* PbBeO2 (Pca21): r²SCAN+rVV10 net magnetic moment μ 0.00 μB/atom
* CsPO2F2 (Imma): HSE06 net magnetic moment μ 0.00 μB/atom
* NbTeSe (P63mc): r²SCAN+D4 (remark: the magnetic order is undecided) net magnetic moment μ 0.28 μB/atom
* ScBe2CN (P3m1): r²SCAN+rVV10 net magnetic moment μ 0.00 μB/atom
* full-Heusler Ru2MnSi: PBE net magnetic moment μ 0.00 μB/atom
* Li3Y2As2P (R-3m): r²SCAN+rVV10 net magnetic moment μ 0.00 μB/atom
* (CNCl)3(CCl4) (Pm): r²SCAN+D4 net magnetic moment μ 0.00 μB/atom
* Ca2LuTaO6 (P21/c): r²SCANh net magnetic moment μ 0.00 μB/atom
* RhTe6Br3 (R-3c): PBE net magnetic moment μ 0.00 μB/atom
* Lu3YO6 (P2_1/m): r²SCAN+rVV10 net magnetic moment μ 0.00 μB/atom
* ReO2Cl2 (I4/mmm): r²SCAN+rVV10 net magnetic moment μ 0.00 μB/atom
* WCl6 (R3m): r²SCAN+rVV10 net magnetic moment μ 0.00 μB/atom
* AlB4O6N (P63mc): r2SCAN net magnetic moment μ 0.00 μB/atom
* LiMgFeF6 (Cmmm): r²SCAN+U net magnetic moment μ 0.00 μB/atom
* LaZnPO (P4/nmm): r2SCAN net magnetic moment μ 0.00 μB/atom
* K2FeP2O7 (P-42_1m): r²SCAN+U (remark: the magnetic order is undecided) net magnetic moment μ 0.00 μB/atom
* β-OsP4 (P-1): r2SCAN net magnetic moment μ 0.00 μB/atom
* TbNiPtGe (Pna2_1): PBE (remark: 4f moments left out) net magnetic moment μ 0.00 μB/atom
* CsBaF3 (R3c): r²SCAN0 net magnetic moment μ 0.00 μB/atom
* Rb2TiSb2S6 (P-1): r²SCAN+rVV10 net magnetic moment μ 0.00 μB/atom
* Rb2Zn3S4 (Ibam): r²SCAN+rVV10 net magnetic moment μ 0.00 μB/atom
* Gd4Mg2Cu3 (Cmmm): r2SCAN net magnetic moment μ 0.00 μB/atom
* RbAu (Fm-3m): PBE net magnetic moment μ 0.00 μB/atom
* β-FeB: PBE net magnetic moment μ 0.58 μB/atom [expt.: saturation moment per atom 0.56 μB (extrapolated to 0 K)]
* TiCrBeB3 (Pbam): r2SCAN (remark: the magnetic order is undecided) net magnetic moment μ 0.21 μB/atom
* BaAu2SnS4 (C222_1): HSEsol net magnetic moment μ 0.00 μB/atom
* K2GeO2F2 (I4/mmm): r²SCAN+rVV10 net magnetic moment μ 0.00 μB/atom
* Cs2NaNiO4 (P2_1/m): r²SCAN+rVV10 net magnetic moment μ 0.00 μB/atom
* Sr2MgIrO6 (I4/m): r2SCAN net magnetic moment μ 0.00 μB/atom
* YOF (I-4m2): r2SCAN net magnetic moment μ 0.00 μB/atom
* TaReGe (Pnma): PBE net magnetic moment μ 0.00 μB/atom
* LiHfPtAl (F-43m): PBE net magnetic moment μ 0.00 μB/atom